r2SCAN gives LaCsO2 (P6_3/mmc, no. 194) a net magnetization of 0.00 μB/atom.
r2SCAN+rVV10 gives SnGaLiS4 (I-4, no. 82) a net magnetization of 0.00 μB/atom.
rev-vdW-DF2 gives H3F4NO2 (P1, no. 1) a net magnetization of 0.00 μB/atom.
r2SCAN gives SrGeB2O6 (P1, no. 1) a net magnetization of 0.00 μB/atom.